crystal; symmetry; system; functional; CQ(⁴³Ca) [MHz]; site spin magnetisation (Voronoi-cell integration) [electrons]
beta-Ga2O3; C2/m; Ca on Ga's site next to F on O's site, charge +1, spin 1/2, on the O site with 3 Ga at a mean 1.91 Å and the Ga site with 6 O at a mean 2.00 Å, about C1 symmetry, nucleus: Ca with 5 O at 2.13 to 2.31 Å and 1 F at 2.24 Å, part of the defect, 2.31 Å from the atom with the most spin; DD-PBE0 on HSE06 geometries; 4.50; -0.001